{"formula": "low-density non-crystalline InGaZnO4 (mass density 5.53 g/cm³)", "case": "O atom (bonded to 3 In and 1 Zn; 3.58 Å from the defect) at an O vacancy (charge +2; the missing O was bonded to 2 In and 1 Zn; nearest metals Zn at 2.8 Å, In at 2.9 Å, Zn at 3.2 Å, In at 3.3 Å and Ga at 3.6 Å)", "xc": "LAK on r2SCAN geometries", "remark": "such values missed their lab check; a learned potential made the glass; the sign means little, as η is near 1", "electric quadrupole coupling constant C_Q of the O-17 nucleus [MHz]": -1.56}